Computed values

Formula  System  Functional  Remark  Thermodynamic charge-state transition energy (+2/+1) from the valence band top of Si0.75Ge0.25 [eV]  Thermodynamic charge-state transition energy (+1/0) from the valence band top of Si0.75Ge0.25 [eV]
S on Si's site near the interface of pseudomorphic Si0.75Ge0.25 on Si(001)  distance from interface 1 into the Si: 3.4 Å  DFT-HSE06  one site in one model; this method missed its lab check  0.24  0.66